Computed values

According to DFT-r2SCAN, an In atom (with a share of the trapped electrons; neighbours O at 2.15, 2.25, 2.31 and 2.31 Å; nearest metal In at 2.77 Å; 2.65 Å from the defect) at interstitial H (charge -1; as a hydroxyl; nearest metals In at 2.5 Å, Zn at 2.5 Å, In at 2.6 Å, In at 2.7 Å and In at 3.0 Å) in non-crystalline In-Zn oxide of metal composition In:Zn = 2:1 (remark: such values missed their lab check, which had only other elements; a learned potential made the glass; it may ionize in a larger cell; metals trap two of the electrons, and in HSE06 such forms are almost never as stable as charge +1; the sign means little, as η is near 1) has a QCC C_Q for In-115 of 218 MHz and a η (EFG) of 0.97.

According to r2SCAN+rVV10, the ligand transfer F* + BCl3 → Cl* + BFCl2, which hands Cl to a top La atom (originally bonded to 9 F) on (0001) LaF3 (simulation cell with a 1.33 nm² cross-section parallel to the surface) (remark: not checked against measurements) has a relative energy of the most stable bound configuration found, referenced to the separated reactants of -2.12 eV and an energy change from the most tightly bound state found to the separated products of 1.36 eV.

According to RPBE, the (21-34) twin interface in Hf (hcp) (remark: not checked against measurements) has a work of separation per unit area of 2.78 J m-2.

At the DFT-r2SCAN level, Si on Ga's site near the interface of SiO2 on the polar faces of GaN (3.3 Å into the GaN from interface 1, the Ga face, (0001), of GaN against SiO2) (remark: one site in one model; one charge is only metastable; the same calculation in HSE06 missed its lab check) shows a (0/-1) charge transition level above the VBM of GaN of 2.98 eV.

At the optB88-vdW//rev-vdW-DF2 level, the reaction AlH(CH3)2* → AlH(CH3)* + CH3* on Al/Sc-terminated Al3Sc(111) precovered with 2.5 (MeCp) per nm² (2.03 nm² of surface per periodic cell) (remark: the same calculation in rev-vdW-DF2 missed its lab check on clean surfaces' barriers; the surface itself rearranges; may include a further rebuilding of the surface; the clean surface's cell may differ in width) shows a TS energy shift, covered minus clean surface, gas-referenced of 0.45 eV.

At the rev-vdW-DF2 level, the band of the O-H stretch of hydrogen-bonded OH bonded to two Al (2 modes per cell) at the reacting site before the step O-H* + HfBr4 → O-HfBr3* + HBr on hydroxylated α-Al2O3(0001) (15.3 bridging OH/nm²) (cell covering 1.4 square nanometres) (remark: such values missed their lab check in r2SCAN+rVV10) shows an intensity-weighted harmonic frequency ΣI_iω_i/ΣI_i of 3428 cm-1.

At the LAK on r2SCAN geometries level, a Zn atom (bonded to 4 O; 3.42 Å from the defect) at an O vacancy holding two H (charge +2; as one H on metal and a hydroxyl; the missing O was bonded to 1 In and 3 Zn; nearest metals In at 1.9 Å, Zn at 2.2 Å, Zn at 2.2 Å, Zn at 2.3 Å and In at 3.3 Å) in non-crystalline In-Zn oxide of metal composition In:Zn = 1:3 (remark: such values missed their lab check; a learned potential made the glass) shows a C_Q(⁶⁷Zn) of 15.6 MHz.

According to DFT-PBEsol, polar orthorhombic (Pca21) ZrO2 with Nd on 6.25% of the cation sites and compensating vacancies on 1.56% of the O sites ((001) film at 0% biaxial strain, one quasi-random Zr30Nd2O63 cell, uniform polarization reversal with oxygen crossing the cation planes, through Pbcm) (remark: not checked against measurements) has a ferroelectric switching barrier of 130.6 meV per formula unit, an energy offset of the reversed-polarization state from the starting state, without dopant migration of 3.7 meV per formula unit and a P_s along c (ΔP/2) of 66.2 μC/cm².

According to B3LYP-D4/C-PCM, the breaking of the Si–N bond by two molecules of aqueous HF in a Si(NH2)F2-N(SiH3)2 cluster representing silicon nitride (3 additional explicit water molecules, 1 M preassociated etchant, associative pathway) (remark: this method missed its lab check; rough, as its top isn't a saddle; ωB97M-V's Si-N barriers are far below those from measured etch rates) has a rise in G at 25 °C evaluated between the same two points as the ωB97M-V barrier of 35.4 kJ/mol.

According to DFT-HSE06, Rh incorporated on the Ge sublattice in ordered GeSe0.25S0.75 (P-1, No. 2) (ordered alloy, Wyckoff 2i, site coordination 2 S + 1 Se, d_avg = 2.48 Å) (remark: a lower state may be missing; less sure for a partly filled d or f shell) has a donor level (0/+) above E_v of 0.38 eV, a donor level (0/+) below E_c of 1.26 eV, an acceptor level (-/0) above E_v of 0.82 eV and an acceptor level (-/0) below E_c of 0.82 eV.

At the DFT-r2SCAN level, Y on Ga's site in Ga7AlAs8 (F-43m) (an ordered alloy, on the 24g site with 4 As neighbours at a mean 2.46 Å) shows an yttrium Bader net charge at a total defect charge of 0 of 1.80 e.

At the DFT-r2SCAN level, Sb on Si's site next to interstitial C in diamond cubic Si (Fd-3m) (in its lowest form at each charge) shows an algebraically smallest eigenvalue of P_ij, the elastic dipole tensor, in the 0 charge state (positive if the crystal expands) of 2.5 eV, an intermediate eigenvalue of the elastic dipole tensor in charge state 0 (positive for lattice expansion) of 9.6 eV and a highest principal component of the elastic dipole tensor, P_max (charge state 0, positive for expansion of the host) of 22.2 eV.

At the DFT-r2SCAN level, a Zn-site vacancy adjacent to N incorporated on the O sublattice in InGaZnO4 (indium gallium zinc oxide) (P2/m, No. 10) (cation-ordered structure, O site coordinated by 2 Ga + 2 Zn, average distance 1.99 Å, total magnetic moment 1 μB for q = +2 and 2 μB for q = +1, metastable configuration for q = +2) (remark: the same atoms are lower as another defect; from an extrapolated curve; such values missed their lab check) shows a Franck–Condon relaxation energy in charge state +2 after a vertical transition from charge state +1 of 0.95 eV and a Huang–Rhys factor in charge state +2, starting from the geometry of charge state +1 of 38.

At the DFT-PBEsol level, Y-doped wurtzite AlN with Y on 8.33% of cation sites ((0001) epitaxial film, biaxial strain of +2%, alloy modelled by one Al44Y4N48 SQS, spatially uniform P reversal passing through hexagonal BN-like layers) (remark: not checked against measurements) shows a ferroelectric switching barrier of 232.3 meV per formula unit and an energy offset of the reversed-polarization state from the starting state, without dopant migration of 0.4 meV per formula unit.

At the RPBE//rev-vdW-DF2 level, the cyclo[C(CC)CCHCHCH](a) → CCHCHCHCCC(a) step on a RuAl(110) slab with mixed Al–Ru termination shows an energy barrier for the surface reaction from the adsorbed initial state of 1.08 eV.

At the r2SCAN molecular dynamics level, the recoil ejection of O from the surface of fluorinated anatase TiO2(001), with 4.7 terminal F per nm² (T = 0 K, cell area A = 1.28 nm², E_recoil = 13.44 eV, outward and ⊥ surface, O bound to 3 substrate Ti atoms, height −1.90 Å relative to the topmost atom, single trajectory) shows an out-of-plane kinetic energy of the oxygen atom at 48.29 fs of 1.09 eV and an out-of-plane kinetic energy of the oxygen atom at 65.35 fs of 0.58 eV.

According to RPBE ΔSCF on r2SCAN+rVV10 geometries, a surface Ru atom (bonded to 9 Ru, and to N of the adsorbate; 1.1 Å below the adsorbate-free surface's top heavy atom) beside reacted SiH2(NHtBu)2 (split into C8H20N2Si (on O and Ru) and 2 × H (on Ru)) on Ru(0001) slab with an ordered (2×2) overlayer of O adatoms in threefold hcp positions (¼ monolayer) (surface coverage 0.57 nm⁻²) (remark: its lab check passed, but had no case like this; other products may be lower) has a Ru 3d5/2 binding energy (referenced to the Fermi level, calibrated to one measured line) of 279.90 eV and a Ru 3d5/2 CLS relative to the substrate component of -0.09 eV.

At the DFT-r2SCAN level, an O atom (bonded to 3 Ga; 3.02 Å from the defect) at interstitial H (charge -1; as H on metal; nearest metals Ga at 1.6 Å, In at 2.1 Å, Ga at 3.0 Å, Ga at 3.0 Å and Ga at 3.3 Å) in amorphous In-Ga oxide (In:Ga = 1:5) (remark: such values missed their lab check; a learned potential made the glass; usually not the lowest form at this charge) shows a nuclear quadrupole coupling constant C_Q of ¹⁷O of 4.83 MHz and a η (EFG) of 0.75.

According to DFT-r2SCAN, an O atom (bonded to 4 Zn at 1.93 to 2.01 Å) in non-crystalline Ga-Zn oxide of metal composition Ga:Zn = 1:5 (no defects, quench #7) (remark: such values missed their lab check; a learned potential made the glass) has a nuclear quadrupole coupling constant C_Q of ¹⁷O of -2.85 MHz and a η (EFG) of 0.69.

At the B3LYP-D4/C-PCM with 12 explicit outer waters level, the aqueous [Au(C3H3O4)(H2O)] complex (linear, singlet, ligand bound by 1 carboxyl O, protonated at carboxyl O; ligand, in any protonation state: malonate) shows an avg. d(Au–O_carboxyl) of 2.043 Å, a mean gold–oxygen distance for inner-sphere water ligands of 2.057 Å, a hydrogen-bond number N_HB (donor: solute, acceptor: outer waters) of 2 and a number of H-bonds accepted by the solute from the outer waters of 3.

According to r2SCAN+rVV10, the reaction Zn-O + CH3OH → Zn-OCH3 + H-O of one molecule with one Zn-O bond in Zn2SiO4 (amorphous) (representative Zn–O bond of 1.97 Å, attacked Zn 4-coordinated by O, leaving O bonded to 1 Si and 2 Zn at 117° and 130° to the bond, product state) (remark: a learned potential made the glass; other bonds change too) has a QTAIM charge of the attacked Zn center of 1.36 e, a q_Bader(leaving O) of -1.45 e, a Bader charge on the O atom of the molecule of -1.22 e and a transferred-H Bader charge of 0.66 e.

At the r2SCAN on r2SCAN+rVV10 geometries level, a surface Zr atom (bonded to 6 O, and to Cl of the adsorbate; 1.5 Å below the adsorbate-free surface's top heavy atom; one of 2 alike) beside intact adsorbed HfCp2Cl2 on hydroxylated monoclinic ZrO2(-111) surface (4.5 bridging OH/nm²) (surface coverage 0.75 nm⁻²) (remark: partly dissociated, with a bond stretched by over 18%; at best metastable, as a reacted form is lower; a bond of the surface opens) shows an initial-state Bader charge of Zr (no core hole) of 2.63 e, a q_Bader(Zr) with the core hole (hole charge included) of 2.67 e and a highest minus lowest initial-state Zr 3d5/2 core-level shift (CLS) among like atoms of 0.06 eV.

At the rev-vdW-DF2 level, outward diffusion of O at the TiN(100) surface (4 O adatoms per cell (5.6 per nm²), the least tightly bound one going from its lowest-energy absorbed state 2.15–4.3 Å deep to the lowest-energy one up to 2.15 Å deep, the rest staying on the surface) (remark: not checked against measurements; metastable, as a structure with a displaced host atom lies over 1 eV lower; the saddle leads to a state with a displaced host atom; not the effective barrier, as the route passes a lower minimum that would trap the atom) shows a transition-state energy relative to the initial state, excluding zero-point energy of 1.77 eV.

At the r2SCAN+rVV10 level, the band of the antisymmetric deformation of CH3 bonded to C (5 modes per cell) at the reacting site after the step Ru(dmbd)(CO)3 → Ru(dmbd)(CO)2* + CO* (dmbd = 2,3-dimethylbutadiene) on bare (111)-oriented Al (cell covering 1.1 square nanometres) (remark: not checked against measurements; the product may have lower forms) shows a surface-normal component of the infrared intensity per cell of 12 km/mol.